Computed values

| Formula | Symmetry | System | Method | Result |
|---|---|---|---|---|
| cubic lead hafnate | Pm3̄m | - | CHGNet 0.3.0 (machine-learned potential) | lowest zone-centre optic mode frequency (negative when imaginary) -137.6 1/cm |
| Zn₂Mg₆CN | P4/mmm | -0.8% equibiaxial strain in (100) | PBE | atomic volume 16.3 Å3/atom |
| InNi₂YLu | Amm2 | +2% equibiaxial strain in (100) | PBEsol | atomic volume 19.5 Å3/atom |
| LaSnAlTiO6 | F-43m | -3.6% uniaxial strain along [001] | PBEsol | calculated minimum direct band gap 1.795 eV |